Calculated properties

Task: estimate the r2SCAN meta-GGA result for Ca<sub>6</sub>Mg<sub>2</sub>CN in P4/mmm, No. 123 (pressurized to 1 GPa).
Answer: relative volume change -2.280 %

Task: estimate the SevenNet-0 (machine-learned potential) result for Ir5Ni7 in P3m1.
Answer: formation energy from the elements 0.1 eV atom⁻¹

Task: estimate the DFT (PBEsol) result for YScTi4Co2 in Pm (at 2.5 GPa).
Answer: V/N 17 Å3/atom

Task: estimate the DFT (PBEsol) result for silicon in Pm-3m, No. 221 (under biaxial strain of +2.25% in the (001) plane).
Answer: N(E) within ~0.2 eV of E<sub>F</sub> 0.436 states/eV per atom and mean Fermi speed 13.02 10⁵ m/s